Computed values

We ran r²SCAN on Ni4Pt5 (I4/mmm) and found that its Drude plasma energy ħΩ_p is 5.34 eV, its Fermi-surface rms average of vF is 4.75 ×10⁵ m/s, its ρλ is 9.46 ×10⁻¹⁶ Ω m², its lowest Drude plasma frequency is 5.16 eV, its max. plasma freq. is 5.70 eV and its ρλ product along the best axis is 8.61 ×10⁻¹⁶ Ω m².

When BiSb7 (Pm) is calculated with r2SCAN+rVV10, the Drude plasma energy ħΩ_p is 1.57 eV, the Fermi-surface rms average of vF is 6.64 ×10⁵ m/s, the ρλ is 141 ×10⁻¹⁶ Ω m², the lowest Drude plasma frequency is 1.55 eV, the max. plasma freq. is 1.59 eV and the ρλ product along the best axis is 130 ×10⁻¹⁶ Ω m².

When YAgAl (C2/m) is calculated with r²SCAN, the Drude plasma energy ħΩ_p is 3.79 eV, the Fermi-surface rms average of vF is 4.93 ×10⁵ m/s, the ρλ is 18.3 ×10⁻¹⁶ Ω m², the lowest Drude plasma frequency is 3.07 eV, the max. plasma freq. is 4.29 eV and the ρλ product along the best axis is 14.9 ×10⁻¹⁶ Ω m².

We ran r²SCAN on Ca2Pd3Al9 (C2/c) and found that its Drude plasma energy ħΩ_p is 3.15 eV, its Fermi-surface rms average of vF is 6.29 ×10⁵ m/s, its ρλ is 32.8 ×10⁻¹⁶ Ω m², its lowest Drude plasma frequency is 2.13 eV, its max. plasma freq. is 3.56 eV and its ρλ product along the best axis is 25.8 ×10⁻¹⁶ Ω m².

We ran r²SCAN on BaAu2Al2 (I4/mmm) and found that its Drude plasma energy ħΩ_p is 5.36 eV, its Fermi-surface rms average of vF is 6.66 ×10⁵ m/s, its ρλ is 12.6 ×10⁻¹⁶ Ω m², its lowest Drude plasma frequency is 4.60 eV, its max. plasma freq. is 5.71 eV and its ρλ product along the best axis is 10.8 ×10⁻¹⁶ Ω m².

When AgAs2Y (Pnma) is calculated with r²SCAN, the Drude plasma energy ħΩ_p is 2.43 eV, the Fermi-surface rms average of vF is 6.29 ×10⁵ m/s, the ρλ is 57.7 ×10⁻¹⁶ Ω m², the lowest Drude plasma frequency is 0.72 eV, the max. plasma freq. is 3.49 eV and the ρλ product along the best axis is 30.5 ×10⁻¹⁶ Ω m².

We ran r²SCAN on FeNiPt2 (P4/mmm) and found that its Drude plasma energy ħΩ_p is 6.14 eV, its Fermi-surface rms average of vF is 6.06 ×10⁵ m/s, its ρλ is 9.82 ×10⁻¹⁶ Ω m², its lowest Drude plasma frequency is 6.11 eV, its max. plasma freq. is 6.16 eV and its ρλ product along the best axis is 9.76 ×10⁻¹⁶ Ω m².

We ran r²SCAN on LaNi2Al2 (P4/nmm) and found that its Drude plasma energy ħΩ_p is 3.88 eV, its Fermi-surface rms average of vF is 3.81 ×10⁵ m/s, its ρλ is 13.2 ×10⁻¹⁶ Ω m², its lowest Drude plasma frequency is 2.53 eV, its max. plasma freq. is 4.40 eV and its ρλ product along the best axis is 10.3 ×10⁻¹⁶ Ω m².

We ran r²SCAN on Ni2RhS4 (P-1) and found that its Drude plasma energy ħΩ_p is 1.57 eV, its Fermi-surface rms average of vF is 2.22 ×10⁵ m/s, its ρλ is 49.7 ×10⁻¹⁶ Ω m², its lowest Drude plasma frequency is 1.02 eV, its max. plasma freq. is 2.12 eV and its ρλ product along the best axis is 30.1 ×10⁻¹⁶ Ω m².

We ran r²SCAN on Bi2NdNi2 (P4/nmm) and found that its Drude plasma energy ħΩ_p is 3.70 eV, its Fermi-surface rms average of vF is 5.34 ×10⁵ m/s, its ρλ is 20.4 ×10⁻¹⁶ Ω m², its lowest Drude plasma frequency is 3.07 eV, its max. plasma freq. is 3.98 eV and its ρλ product along the best axis is 17.5 ×10⁻¹⁶ Ω m².

We ran r²SCAN on C2GaNNb4 (P-6m2) and found that its Drude plasma energy ħΩ_p is 4.69 eV, its Fermi-surface rms average of vF is 4.91 ×10⁵ m/s, its ρλ is 12.0 ×10⁻¹⁶ Ω m², its lowest Drude plasma frequency is 3.09 eV, its max. plasma freq. is 5.32 eV and its ρλ product along the best axis is 9.67 ×10⁻¹⁶ Ω m².

We ran r²SCAN on Al3PdSc4 (P4/mmm) and found that its Drude plasma energy ħΩ_p is 3.25 eV, its Fermi-surface rms average of vF is 4.57 ×10⁵ m/s, its ρλ is 22.0 ×10⁻¹⁶ Ω m², its lowest Drude plasma frequency is 2.35 eV, its max. plasma freq. is 3.62 eV and its ρλ product along the best axis is 18.2 ×10⁻¹⁶ Ω m².